Task: estimate the r2SCAN result for YNiSb [P6$_3$/mmc, no. 194].
Answer: lightness (L*) 71, a* value 1, b* 11 and C* (CIELAB color) 11

Q: What does r2SCAN give for WMo$_5$ [Cmmm, no. 65]?
A: The lightness (L*) is 81, the a* value is 1, the b* is -1 and the C* (CIELAB color) is 1.

Task: estimate the r2SCAN result for TaCrSi [P$\bar{6}$2m, no. 189].
Answer: lightness (L*) 80, a* value 1, b* -3 and C* (CIELAB color) 3

Task: estimate the r2SCAN result for Hf$_3$TaC$_2$As$_2$ [P3m1, no. 156].
Answer: lightness (L*) 73, a* value 3, b* 8 and C* (CIELAB color) 8

Q: What does r2SCAN give for CaAsN [P21/m]?
A: The lightness (L*) is 69, the a* value is -5, the b* is 8 and the C* (CIELAB color) is 9.

Task: estimate the r2SCAN result for Ag3SiS4 [I-42m].
Answer: lightness (L*) 40, a* value -4, b* -12 and C* (CIELAB color) 12

Q: What does r2SCAN give for Sr2Rh3PtSb4 [P-4m2]?
A: The lightness (L*) is 73, the a* value is 0.00, the b* is 11 and the C* (CIELAB color) is 11.

Task: estimate the r2SCAN result for YScMg$_2$Ag$_4$ [R$\bar{3}$m, no. 166].
Answer: lightness (L*) 76, a* value 2, b* 5 and C* (CIELAB color) 6

Task: estimate the r2SCAN result for Ti$_3$NbMn$_2$ [P4/mmm, no. 123].
Answer: lightness (L*) 78, a* value 1, b* -1 and C* (CIELAB color) 2

Q: What does r2SCAN give for Ba2IrO4 [I4/mmm]?
A: The lightness (L*) is 48, the a* value is -4, the b* is 3 and the C* (CIELAB color) is 5.

Task: estimate the r2SCAN result for ZrRu$_3$Ga$_2$ [P4/mmm, no. 123].
Answer: lightness (L*) 73, a* value 1, b* -4 and C* (CIELAB color) 4

Task: estimate the r2SCAN result for La$_2$PtCuAu [P2$_1$/m, no. 11].
Answer: lightness (L*) 75, a* value 3, b* 4 and C* (CIELAB color) 4

Q: What does r2SCAN give for BaAg$_8$In$_4$ [I4/mmm, no. 139]?
A: The lightness (L*) is 87, the a* value is 2, the b* is 2 and the C* (CIELAB color) is 3.

Q: What does r2SCAN give for Ca$_6$Pt$_5$Au [Immm, no. 71]?
A: The lightness (L*) is 87, the a* value is 0.00, the b* is 9 and the C* (CIELAB color) is 9.

Q: What does r2SCAN give for V8Al4C3N [P-3m1]?
A: The lightness (L*) is 73, the a* value is -4, the b* is -4 and the C* (CIELAB color) is 5.

Task: estimate the r2SCAN result for Sr$_2$Ir$_3$PtGa$_4$ [P$\bar{4}$m2, no. 115].
Answer: lightness (L*) 81, a* value -1, b* 4 and C* (CIELAB color) 4